DFT results

We ran r2SCAN+rVV10 on a shorted metal-ferroelectric-metal structure of Pca2_1 HfO2(001) with B-terminated TiB2(0001) as top and bottom electrodes (8 cation planes thick, AlB2-type TiB2 strained to fit the film, abrupt single-domain model, polarization counted from cubic fluorite, at the interface that the polarization points toward) (remark: not checked against measurements; the film reconstructed here) and found that its areal density of contacts from the film's O to the electrode's B is 6.4 per nm², its shortest length of contacts from the film's O to the electrode's B is 1.53 Å, its mean length of contacts from the film's O to the electrode's B is 1.58 Å, its areal density of contacts from the film's Hf to the electrode's B is 35.7 per nm², its shortest length of contacts from the film's Hf to the electrode's B is 2.46 Å and its mean length of contacts from the film's Hf to the electrode's B is 2.72 Å.

When CH3NCO adsorbed on the Cu (111) facet is calculated with r2SCAN+rVV10//rev-vdW-DF2 (remark: the same calculation in rev-vdW-DF2 missed its lab check), the adsorption energy (negative if bound) is -0.70 eV and the formation energy (against CH4(g), NH3(g), H2O(g) and H2(g)) is 3.51 eV.

We ran r2SCAN on an O atom (bonded to 1 In, 1 Ga and 1 Zn; 3.41 Å from the defect) at interstitial H (charge -1; as a hydroxyl; nearest metals In at 2.7 Å, In at 2.8 Å, In at 2.8 Å, Ga at 2.9 Å and Zn at 3.3 Å) in amorphous mixed oxide of indium, gallium and zinc in the atomic proportions 3:1:2 (remark: such values missed their lab check; a learned potential made the glass; it may ionize in a larger cell; metals trap two of the electrons, and in HSE06 such forms are almost never as stable as charge +1) and found that its quadrupole coupling C_Q of ¹⁷O is 6.34 MHz and its field-gradient asymmetry η is 0.56.

We ran PBEsol on r2SCAN+rVV10 geometries on a free-standing (111) film of 5 cation layers cut from polar orthorhombic (Pca21) HfO2 (polar axis c, with 1 × (O replaced by N on the positive face and H⁺ added on the negative face) per 45 Å² cell) (remark: not checked against measurements; sensitive to the arrangement of H) and found that its vacuum level at the polarization's positive face minus that at its negative face is 0.38 eV.